Computed values

1. As₂TeSeCl₂ (P-1, No. 2): r2SCAN+D3(BJ) (remark: doubtful: the cell and its end members may not have kept one structure) formation energy referenced to the C2/m phases of AsSeCl and AsTeCl 4.494 meV/atom